Computed values

formula  space group  functional  remark  calculated electronic band gap [eV]
DyGaO3  Pnma  DFT-HSE06  4f levels left out  5.74
CaY₃ZnInSe₈  Pmc2₁  DFT-HSE06  -  2.64